PBE+D3(BJ) predicts that the neutral tantalum vacancy (V$_\text{Ta}$) in TaNbSSe$_3$ (space group P3m1) (24-atom supercell, referenced to the pure elements) has a formation energy of 4.0 eV.

PBEsol gives MnCo (space group Pm-3m) a lattice constant a of 2.809 Å, a density of 8.536 g/cm³, a mean distance to the nearest neighbour of 2.432 Å and a shortest distance between two atoms of 2.432 Å.

PBE gives PdPt3Ge2Si2 (space group Pm) (remark: doubtful: it includes the strain energy of another functional's geometry) a formation energy of -0.5 eV per atom.

MEAM (force field) gives a neutral single vacancy (V$_\text{Rh}$) in face-centered cubic rhodium (27-atom supercell, referenced to the pure elements) a formation energy of 2.7 eV. In the lab, Rh (Fm-3m) shows a vacancy formation energy of 1.9 eV (from non-linear high-temperature specific heat, modulation calorimetry).

PBEsol predicts that a (110)-oriented film of nickel monoaluminide (NiAl) (thickness ≈ 8 Å, Ga substituted for the outermost Al) has a density of states within about 0.2 eV of the Fermi level of 0.521 states/eV per atom.

MACE-MPA-0 (machine-learned potential) predicts that ordered Zr$_2$In$_{0.5}$Ga$_{0.5}$ (space group P$\bar{6}$m2) has a bulk modulus of 102 GPa.

PBEsol predicts that the (100) facet of ordered Hf$_{0.5}$Ti$_{0.5}$O$_2$ (space group P2$_1$) (9.7 Å thick) has a calculated band gap of 2.4 eV. Experimentally, Hf0.5Ti0.5O2 (orthorhombic, Pbcn) has an optical gap of 3.42 eV (nanostructure, nanocrystalline sputtered film, allowed indirect transition, optical transmission).

SCAN gives a neutral Cu interstitial in Si7C (space group P-43m) (32-atom cell) a density of states within about 0.4 eV of the Fermi level of 0.132 states/eV per atom.

r2SCAN predicts that an iron atom occupying an iridium lattice site (Fe$_\text{Ir}$) in ThIr$_3$B$_2$ (space group P6/mmm) (1-in-18 replacement) has a density of states within about 0.4 eV of the Fermi level of 0.393 states/eV per atom.

PBE predicts that Bi substituting for Sn in Cu2ZnSnSe4 (space group I-42m) (1 in 4) has a calculated gap between filled and empty levels of 0.000 eV.

r2SCAN+D3(BJ) predicts that a tin atom occupying a gallium lattice site (Sn$_\text{Ga}$) (site 2 of 2) in In$_2$GaSe$_3$ (space group P1) (1-in-6 replacement) has a substitution energy of 1.6 eV.

PBE gives the (010) facet of TiVSi$_4$ (space group Amm2) (3.5 Å thick) a density of states within about 0.2 eV of the Fermi level of 1.355 states/eV per atom.

PBE gives a tin atom occupying an iron lattice site (Sn$_\text{Fe}$) (6-fold site) in BiSbFe$_2$O$_6$ (space group R3) (1-in-8 replacement) a substitution energy of -0.2 eV.

PBE gives the neutral tantalum vacancy (V$_\text{Ta}$) in Ta$_2$NbC$_3$ (space group Immm) (supercell size: 30 atoms) a density of states within about 0.4 eV of the Fermi level of 0.272 states/eV per atom.

r2SCAN gives neutral indium on the antimony site (In$_\text{Sb}$) (next to 4 In) in In$_2$GaSb$_3$ (space group P3m1) (24-atom supercell, referenced to the pure elements) a formation energy of 1.4 eV.

r2SCAN+rVV10 gives dhcp aluminum (remark: doubtful) a density of states within about 0.4 eV of the Fermi level of 0.413 states/eV per atom.

PBE0@PBE predicts that the (100) surface of Cd2ZnS2Se (space group I-4m2) (8.1 Å film) has an ionization potential of 6.7 eV.

SevenNet-l3i5 (machine-learned potential) gives the (11-20) surface of ScV2N2Br (space group P-6m2) (9.4 Å film) a surface energy of 0.2 J/m².

WC predicts that Hf$_3$Si$_2$ (space group P4/mbm) has a density of states within about 0.4 eV of the Fermi level of 0.666 states/eV per atom.

MACE-MPA-0 (machine-learned potential) gives Co$_3$Pd$_2$ (space group I4/mmm) a volume of 13 Å³ per atom.

r2SCAN+D3(BJ) predicts that an arsenic atom occupying a carbon lattice site (As$_\text{C}$) in 3C-germanium carbide (1-in-16 replacement) (remark: doubtful: it includes the strain energy of another functional's geometry) has a substitution energy of 2.7 eV.

PBEsol predicts that the (11$\bar{2}$0) facet of ordered Si$_{0.5}$Sn$_{0.5}$ (space group P6$_3$/mmc) (5.7 Å thick) has a density of states within about 0.2 eV of the Fermi level of 0.554 states/eV per atom.

vdW-DF2 predicts that the (100) facet of MgPb (space group C2/m) (21.9 Å thick) has a work function of 3.5 eV.

LDA gives a free-standing 2D crystal of ordered W$_{0.5}$Mo$_{0.5}$Te$_2$ (space group Pmma) (1-layer slab) an ionization potential of 5.0 eV.